Simulation summary

Formula & Space group & Case & Method & Electron affinity (EA) [eV] \\
\hline
Cu$_{2}$SiS$_{3}$ & Cmc2$_{1}$, no. 36 & (100) slab, 10.8 Å film & r2SCAN meta-GGA & 3.42 \\
RbKNaSb & F$\bar{4}$3m, no. 216 & (110) slab, 11.5 Å film & TASK & 0.46 \\
AlB$_{2}$N$_{2}$P & I$\bar{4}$m2, no. 119 & (100) slab, 7.4 Å film & r2SCAN meta-GGA & 4.14 \\
Ba$_{2}$HgSbBi & Cmc2$_{1}$, no. 36 & (100) slab, 9.8 Å film & HSE06 hybrid DFT & 2.65 \\
NaMg$_{2}$AlSe$_{4}$ & I$\bar{4}$2m, no. 121 & (100) slab, 6.3 Å film & BLYP+D3 & 3.19 \\
Cd2CuP2O8 & P-1 & (001) surface, 13.0 Å film & TM & 5.12 \\
ordered Mg$_{0.2}$Zn$_{0.8}$Se$_{0.8}$Te$_{0.2}$ & Imm2, no. 44 & (010) slab, 8.2 Å film & HSEsol & 3.50 \\
SrCaMgP2 & - & (110) film, about 8 Å thick (on the ordered crystal's own axes), with Ba for the outermost Ca & DFT-LDA & 1.96 \\